Crystal	System	Theory	Remark	s-like net spin within the atom's PAW radius [electrons]	p-orbital spin population in the atom's PAW sphere [electrons]	Atomic d spin population ρ_d within the PAW radius [electrons]
amorphous Ga-Zn oxide (Ga:Zn = 1:5)	Ga atom (neighbours O at 1.81, 1.84, 1.86 and 1.89 Å; nearest metal Zn at 2.83 Å; 3.3 Å from the defect) at interstitial H (charge 0; as H on metal; nearest metals Zn at 1.6 Å, Zn at 1.7 Å, Zn at 2.6 Å, Zn at 2.7 Å and Ga at 3.3 Å)	LAK on r2SCAN geometries	a learned potential made the glass; the structure isn't a minimum in HSE06; this form is never the stable one in HSE06	-0.001	-0.001	0.001